Computed values

Crystal & Case & Functional & Remark & Lowest segregation energy, referenced to a substitutional site in bulk Ru (negative values favour segregation) [eV] \\
\hline
Al in hcp Ru at the symmetric tilt grain boundary with boundary plane (10-11) and rotation axis [1-210] & one segregated atom for every 0.66 nm² of boundary & RPBE & the same calculation in r2SCAN missed its lab check & -0.46 \\